α-cristobalite SiO$_2$(101) with a single-silanol density of 4.9 nm⁻², band of the bend of OH bonded to Si (the higher in wavenumber of 2 such; one mode per cell) at the reacting site after the step O-HfCl3* + glycol → O-HfCl2(OCH2CH2OH)* + HCl (earlier: HfCl4 binds at O-H and loses Cl as HCl), A$_{cell}$ = 1.6 nm² | r2SCAN+rVV10 (remark: such values missed their lab check in r2SCAN+rVV10; the product may have lower forms) | wave number (harmonic) 1086 cm⁻¹ | ν̃_harm with H replaced by ²H 819 cm⁻¹